Calculated properties

PBE gives BaCaO6Zr2 (#123) an a of 4.184 angstrom, a lattice parameter c of 8.363 angstrom, a crystal density of 5.171 g/cc, a mean nearest-neighbour (NN) spacing of 2.249 angstrom and an average distance from Ca to its 12 nearest neighbors of 2.915 angstrom. PBE+D4 predicts that zinc-blende CdS has a bulk modulus K of 58 GPa. In experiments on CdS (P63mc), the bulk modulus is 62 GPa.